First-principles data

Q: What does DFT (PBEsol) give for CoW (10-10) (#166) (6.2-Å-thick slab)?
A: The electronic DOS in a window of about ±0.2 eV centered on the Fermi energy is 1.296 states/eV per atom and the maximum spin magnetic moment on a single atom is 0.747 μB.

Q: What does DFT-LDA give for IrPZr2 (010) (#11) (7.6-Å-thick slab) (remark: doubtful: it includes the strain energy of another functional's geometry)?
A: The surface energy γ is 2.27 J/m^2.

Q: What does HSE12s give for Au2GdSi2 (100) (#139) (4.2-Å-thick slab)?
A: The electronic DOS in a window of about ±0.2 eV centered on the Fermi energy is 0.233 states/eV per atom, the near-E_F spin polarization is 5.56 % and the maximum spin magnetic moment on a single atom is 7.143 μB.

Task: estimate the r2SCAN meta-GGA result for Al_Cd in Ba2Cd (#139) (1 out of 9).
Answer: a 4.280 Å, unit-cell edge length c 15.47 Å, avg. dopant–NN distance (8 neighbors) 3.581 Å and volume change per atom -0.268 %

Q: What does HSE06 hybrid DFT give for Ca2Cu3O5 (100) (#65) (5.8-Å-thick slab) (remark: doubtful: it includes the strain energy of another functional's geometry)?
A: The surface energy γ is 1.00 J/m^2.

Q: What does DFT-LDA give for a neutral Ni vacancy (site 1 of 2) in CoNi3Si8 (Fmmm) (24-atom cell)?
A: The electronic DOS in a window of about ±0.4 eV centered on the Fermi energy is 0.273 states/eV per atom.

Q: What does DFT-LDA give for a neutral Al vacancy (13-fold site) in Ti6Ru7Al16 (Fm-3m) (29-atom cell)?
A: The electronic DOS in a window of about ±0.4 eV centered on the Fermi energy is 0.648 states/eV per atom.

Task: estimate the optPBE-vdW result for Al_Zn in Ca3Ni2Sb4Zn2 (#164) (1 out of 6).
Answer: electronic DOS in a window of about ±0.4 eV centered on the Fermi energy 0.480 states/eV per atom

Task: estimate the r2SCAN+rVV10 result for Ge_Al (site 5 of 5) in Ag3Al5 (#99) (1 out of 20).
Answer: electronic DOS in a window of about ±0.4 eV centered on the Fermi energy 0.316 states/eV per atom

Task: estimate the HSE06 hybrid DFT result for B2Fe2Gd (#139).
Answer: net magnetic moment μ 1.91 Bohr magnetons per atom

Q: What does SevenNet-0 (machine-learned potential) give for NbNi2 (10-10) (#194) (4.1-Å-thick slab)?
A: The surface energy γ is 1.85 J/m^2.

Task: estimate the HSE06 hybrid DFT result for CoNi3Pt (11-20) (#160) (3.9-Å-thick slab).
Answer: calculated band gap 0.00 eV

Q: What does r2SCAN+D3(BJ) give for a 2D slab of CdI2 (#164) (4L)?
A: The energy of cleavage is 0.20 J/m^2.

Q: What does HSE06 hybrid DFT give for Cs substituting for Rb in RbI3 (Pnma) (1 in 8)?
A: The calculated width of the largest electronic gap close to E_F is 2.708 eV and the calculated energy separation between the highest filled and lowest empty states is 2.708 eV.

Q: What does rVV10 give for In substituting for Fe in FeZrBr6 (C2/m) (1 in 4) (remark: doubtful: the moment doesn't fit the electron count, so bands are partly filled on this k-mesh)?
A: The total spin moment per cell is 3.273 μB and the maximum spin magnetic moment on a single atom is 3.414 μB.

Task: estimate the r2SCAN meta-GGA result for Cd substituting for In in In2MnTeO8 (Cmmm) (1 in 4).
Answer: energy of substitution 3.04 eV

Q: What does BEEF-vdW give for Cl_Se (site 2 of 3) in AsSe5Y6 (#12) (1 out of 15)?
A: The electronic DOS in a window of about ±0.4 eV centered on the Fermi energy is 0.486 states/eV per atom.

Task: estimate the HSEsol result for Vac_Zn× (site 1 of 3) in CaZn11 (#141) (24-atom simulation cell).
Answer: electronic DOS in a window of about ±0.4 eV centered on the Fermi energy 0.194 states/eV per atom

Task: estimate the HSE06+D3 result for a 2D slab of Hf4S5Se5Zr (#8) (2L).
Answer: calculated band gap 1.41 eV

Q: What does HSE06 hybrid DFT give for In_Nb× in Fe2InNb (#225) (32-atom simulation cell)?
A: The electronic DOS in a window of about ±0.4 eV centered on the Fermi energy is 0.339 states/eV per atom.

Task: estimate the DFT-LDA result for a 2D slab of Ga2STe (#12) (number of layers: 1).
Answer: electron effective mass 0.19 m_0

Q: What does r2SCAN meta-GGA give for CoNiPd (#12)?
A: The net magnetic moment μ is 1.02 Bohr magnetons per atom.

Task: estimate the DD-RSH-CAM result for Pb_Si (site 1 of 2) in 4H-CSi (1 out of 36).
Answer: calculated width of the largest electronic gap close to E_F 3.337 eV and calculated energy separation between the highest filled and lowest empty states 3.337 eV
Experimentally, undoped CSi (4H, P63mc) has a band gap of 3.23 eV (indirect).

Q: What does r2SCAN meta-GGA give for Mo3Nb (#225)?
A: The electronic DOS in a window of about ±0.2 eV centered on the Fermi energy is 0.507 states/eV per atom and the mean Fermi velocity ⟨v_F⟩ is 7.091 10⁵ m/s.

Task: estimate the SevenNet-l3i5 (machine-learned potential) result for BS5Y6 (#12).
Answer: E_form -1.84 eV atom⁻¹

Q: What does DFT (PBEsol) give for Co3CsO6 (#12)?
A: The electronic DOS in a window of about ±0.2 eV centered on the Fermi energy is 0.673 states/eV per atom, the near-E_F spin polarization is -87.72 %, the VRH shear modulus G is 30.38 GPa, the isotropic Young's modulus in the Voigt–Reuss–Hill (VRH) scheme is 79.87 GPa, the maximum spin magnetic moment on a single atom is 0.523 μB and the polycrystalline Poisson's ratio ν (Hill average) is 0.314.

Task: estimate the sX-LDA result for PtSbAs (P213).
Answer: calculated band gap 0.00 eV

Q: What does DFT (PBEsol) give for Pb_Sn (next to 4 Sn and 2 Te) in Sn3Te (#123) (1 out of 24)?
A: The energy of substitution is 0.12 eV.

Q: What does r2SCAN+SOC give for BiCuSnTe3 (#11)?
A: The electronic DOS in a window of about ±0.4 eV centered on the Fermi energy is 0.250 states/eV per atom.

Q: What does r2SCAN meta-GGA give for L12 GeNi3 (111) (6.1-Å-thick slab)?
A: The workfunction is 4.87 eV.

Q: What does MACE-MPA-0 (machine-learned potential) give for AsCuNb6P (#174)?
A: The E_form is -0.38 eV atom⁻¹.

Q: What does DFT (PBEsol) give for MoNb2Zr (#123)?
A: The bulk modulus B_0 is 162 GPa.